DFT results

Within PBE, a neutral N interstitial in GaAl4N5 (C2/m) (30-atom cell) is found to have a displacement d_max of the most displaced host atom of 0.593 angstrom.
SnZn₃O₄ (Cm) was studied in r²SCAN, where its directionally averaged hole effective mass (harmonic mean) equals 2.986 m_e.
Within PBE+D3(BJ), a vanadium-for-tungsten substitution (next to 5 S and 1 Te) in ordered WS₁.₂₅Te₀.₇₅ (Cm) (1 of 8 replaced) is found to have a lattice parameter along the a axis of 26.18 angstrom, a lattice parameter b of 3.279 angstrom, a c-axis lattice parameter of 5.633 angstrom, an average bond length at the dopant site (6 nearest neighbors) of 2.422 angstrom and a relative change in volume per atom of -0.940 %.
Within PBE, a (112̄0)-oriented ordered CdSe₀.₅Te₀.₅ surface (P3m1) (4.4 Å thick layer) (remark: doubtful: it includes the strain energy of another functional's geometry) is found to have an E_surf of 0.16 J m⁻².
A neutral O vacancy (next to 3 Sn) in Sn3SiO8 (Cmmm) (24-atom cell, from the pure elements) was studied in SevenNet-0 (machine-learned potential), where its formation energy E_f equals 4.40 eV.
a (100)-oriented PtPdF₈ surface (C2) (10.1 Å thick layer) was studied in PBE, where its workfunction equals 8.58 eV.
a (110)-oriented B1 manganese(II) oxide surface (4.7 Å thick layer) was studied in rigid-ion Morse (force field) (remark: not the ground state), where its E_surf equals 1.76 J m⁻².
The Hf(Zr) defect in ZrTaSi₂ (R3̄m) (1 of 7 replaced) was studied in PBE, where its electronic DOS in a window of about ±0.4 eV centered on the Fermi energy equals 0.510 states/eV per atom.
Within PBE, the P(Ge) defect in ordered Sn₀.₅Ge₀.₅ (P3̄m1) (1 of 18 replaced) is found to have an electronic DOS in a window of about ±0.4 eV centered on the Fermi energy of 0.237 states/eV per atom.
Zr2TaC2N (I4/mmm) was studied in PBEsol, where its volume per atom equals 11.9 Å³/atom.
GdAl₂GaO₆ (Cm) was studied in PBEsol, where its highest spin magnetic moment among all atomic sites equals 6.768 μ_B.
Cl substituting for Se (3-fold site) in InScSe3 (P63/mmc) (16.7% Cl) was studied in PBEsol, where its lattice parameter along the a axis equals 4.263 angstrom, its c-axis lattice parameter equals 16.25 angstrom, its average bond length at the dopant site (3 nearest neighbors) equals 2.461 angstrom and its relative change in volume per atom equals -2.056 %.